Crystal & Symmetry & Theory & Result \\
\hline
Bi$_{2}$NaO$_{6}$Sc & R3 & DFT-r2SCAN & heat of formation -1.89 eV/atom \\
AsHf$_{4}$Ni & I422 & DFT-r2SCAN & occupation n_4p per As atom 3.7; centroid of the occupied As 4p PDOS (E$_{F}$ = 0) -4.53 eV \\
CaAg8Al4 & I4/mmm & DFT-r2SCAN & ε$_{2}$^inter(0.5 eV) 101; ε$_{2}$^inter(0.75 eV) 61; ε$_{2}$^inter(1 eV) 36; ε$_{2}$^inter(1.25 eV) 38; ε$_{2}$^inter(1.5 eV) 30; ε$_{2}$^inter(2 eV) 16 \\
Br$_{6}$NaRbTc & P$\bar{3}$1c & r2SCAN+rVV10 & electron density-of-states effective mass 8.7 m0; conduction-band effective DOS at 300 K 6.4e+20 per cm³; E(next same-spin CB) − E(lowest CB) 0.00 eV; hole effective mass 14 m0; m*$_{DOS}$,h 11 m0; effective valence band density of states (300 K) 8.7e+20 per cm³ \\